| Compound | Space group | System | Functional | Remark | Result |
|---|---|---|---|---|---|
| orthorhombic molybdenum mononitride (MoN) | No. 62 | Au replacing Mo | r2SCAN meta-GGA | not checked against measurements; the perfect host can distort, which makes this less sure | Au impurity formation energy, referenced to bulk Au and bulk Mo 4.97 eV |
| surface-hydroxylated m-HfO2(-111) (2.3 OH_t and 2.3 OH_br per nm²) | - | Sn atom (bonded to 4 Cl, and to O of the surface) of intact adsorbed SnCl4, coverage 0.76 per nm² | HSE06 ΔSCF on r²SCAN+rVV10 geometries | its lab check passed, but had no case like this; its calibration, in a metal, may not carry over; a bond of the surface opens | Sn 3d5/2 core ionization energy (relative to the vacuum level of the surface with no adsorbate, calibrated using one experimental peak) 493.14 eV |
| low-cristobalite SiO2(101) with 4.9 single silanol groups per square nanometre | - | reaction O-SiH2Me* + O3 → O-SiH2(OOOMe)* (oxidant's insertion; following O-H* + SiH3Me → O-SiH2Me* + H2; the grafted Si is bonded to one O of the surface), 1.63 nm² cell | rev-vdW-DF2//r²SCAN+rVV10 | not checked against measurements | reactant adsorption energy (negative if bound) -0.25 eV; overall reaction energy, from the separated reactants to the product -2.75 eV |
| the gas-phase ligand exchange BBr3 + SiH(CH3)3 → BHBr2 + SiBr(CH3)3 | - | - | transition-state theory with Eckart tunneling on ωB97M-V//ωB97X-D3(BJ) | not checked against measurements | log10(k∞/k_coll) at 100 °C -11.1; log10(k∞/k_coll) at 200 °C -9.9; log10(k∞/k_coll) at 300 °C -9.1; log10(k∞/k_coll) at 400 °C -8.5 |
| gaseous AsH2(OEt) | - | name: ethoxyarsine | binary-encounter-Bethe (BEB) theory on G0W0 levels//ωB97X-D3(BJ) | not checked against measurements | energy of the electron-impact ionisation cross-section maximum 72 eV |
| bulk AlN (P63mc) in which tellurium occupies 2.78% of the nitrogen positions (impurity density 1.3×10²¹ cm⁻³) | - | periodic array of neutral dopants, at the undoped r2SCAN lattice, site symmetry m | r2SCAN meta-GGA | not checked against measurements | mean lattice strain Δa/a on cell relaxation 1.112 %; lattice strain parallel to c on releasing the cell constraint 1.221 %; lattice strain perpendicular to the c axis upon cell relaxation 1.058 %; linear lattice dilation per unit dopant density 8.33 Å3; calculated ΔEg from dopant-induced strain only -0.297 eV |
| W(110) surface step W(C6H6)* + O* → W* + cyclo[CH(O)CHCHCHCHCH]* | - | - | harmonic transition-state theory on rev-vdW-DF2 | this method missed its lab check on barriers; the barrier may be far too high, as the path may not begin at the reactant's lowest pose; only an estimate, as no saddle converged | 300 °C reverse rate constant per site at unit coverages, log10(k/s⁻¹) 7.6 |
| Ni_ad on the S-terminated surface of free-standing monolayer MoSSe (Janus 2H) | - | - | rev-vdW-DF2 | - | q at EF = E_VBM + Eg/2 0.00 e |
| SiH3Cl* dissociation into SiH2Cl* and H* on the Si-terminated (112) surface of tetragonal WSi2 with 8.0 preadsorbed Cl atoms per nm² | - | 1.24 nm² cell | optB88-vdW//rev-vdW-DF2 | the same calculation in rev-vdW-DF2 missed its lab check on clean surfaces' barriers; the layer has a lower arrangement that the search missed; the surface itself rearranges; the layer rearranges into a higher form than its reference, and a lower one may exist; may include a further rebuilding of the surface; the clean surface's value is doubtful; it binds differently on the clean surface | ΔΔE_TS (covered − clean, each vs. gas phase) 1.09 eV |
| β-Si3N4(0001) with 6.0 NH2/nm² and 6.0 NH/nm², then 5.3 HCl/nm² added | - | one impact of a neutral 25 eV Ar atom, incident along the normal, aimed at a point 0.1 Å from the highest Si atom, on a line that passes 1.22 Å from H 4.1 Å above the top and 0.33 Å from H 3.1 Å above the top, slab at 0 K | r²SCAN molecular dynamics | one trajectory, not a mean | Ar projectile depth at deepest penetration (from the topmost host atom, positive downward) -0.23 Å; distance of closest approach between the projectile and any Cl atom 2.20 Å; distance of closest approach between the projectile and any H atom 1.54 Å; distance of closest approach between the projectile and any N atom 1.89 Å; distance of closest approach between the projectile and any Si atom 2.38 Å |
| a Si vacancy near the interface of Si3N4 on Si(001) | - | 3.8 Å into the Si from interface 1 | HISS | one site in one model; a metastable level in HSE06; the defect moves or rebonds away from this site; includes a wider rearrangement of the stack; the carrier is trapped on other atoms nearby; the same calculation in HSE06 missed its lab check | ε(+1/0) − E_VBM, Si 0.04 eV |
| InGaZnO4 in a low-density amorphous state at 4.75 g/cm³ | - | In atom (bonded to 4 O; 2.52 Å from the defect) at two interstitial H from a split H2 (charge 0; as one H on metal and a hydroxyl; the metals nearest to either H are Zn at 1.9 Å, In at 1.9 Å, Ga at 2.4 Å, In at 2.5 Å and Zn at 3.2 Å) | r2SCAN meta-GGA | not checked against measurements; a learned potential made the glass; with the core hole its sign may differ | initial-state In 1s core-level binding energy shift relative to the In average in the defect-free film 0.77 eV; initial-state ΔBE(In 1s) vs. the same atom without the defect 1.08 eV |